crystal, case, method, remark, mean energy of the second-lowest majority-spin Ce f level in the conduction band (above the valence band edge) [eV], bottom of the second-lowest majority-spin Ce f level in the conduction band (above the valence band edge) [eV], top of the second-lowest majority-spin Ce f level in the conduction band (above the valence band edge) [eV], filling of the second-lowest majority-spin Ce f level in the conduction band [%], share on Ce of the second-lowest majority-spin Ce f level in the conduction band [%]
"Ce-doped α-Ga2O3 (space group R-3c), 1.56% Ce on the Ga sublattice, 6.5×10²⁰ cm⁻³", "neutral dopants arranged periodically, fixed undoped r2SCAN cell, without spin-orbit interaction", LAK on r2SCAN geometries, "not checked against measurements; dopant states pin the Fermi level, so the carrier count is an estimate", 5.63, 5.56, 5.73, 0.0, 89